DFT results

Within HSE06, the (100) surface of tetragonal MnRbSe$_2$ (I$\bar{4}$m2, #119) (5.9 Å thick film) is found to have a spin polarisation of the electronic states near the Fermi level of 100 % and a largest local spin magnetic moment μ$_{spin}$ of 4.352 Bohr magnetons. tetragonal Sc$_4$AsS$_3$ (I4/mmm, #139) was studied in WC, where its DOS near E$_F$ (about ±0.2 eV) equals 0.482 states/eV per atom. A neutral antimony vacancy (site 1 of 6) in triclinic InBiSb$_6$Te$_{12}$ (P1, #1) (40-atom cell, μ$_i$ = μ$_i$(pure element)) was studied in r2SCAN+D4, where its defect formation energy equals 1.82 eV. The (11$\bar{2}$0) surface of hexagonal AlV$_4$C$_2$P (P$\bar{6}$m2, #187) (5.9 Å thick film) was studied in PBEsol, where its γ$_{surf}$ equals 3.02 J m⁻². A neutral Ru vacancy in WRuGe2 (Fm-3m) (32-atom cell, from the pure elements) was studied in r²SCAN, where its defect formation energy equals 1.18 eV. The (11$\bar{2}$0) surface of hexagonal InNi$_3$Mg$_2$ (P6$_3$/mmc, #194) (7.6 Å thick film) was studied in HSE06, where its calculated band gap equals 0.00 eV. The (110) surface of cubic InZnPt (F$\bar{4}$3m, #216) (6.5 Å thick film) was studied in HSE06, where its calculated band gap equals 0.00 eV. Within HSE06, the (100) surface of tetragonal Cu$_2$Pd$_5$Ti (I4/mmm, #139) (7.9 Å thick film) is found to have a calculated band gap of 0.00 eV.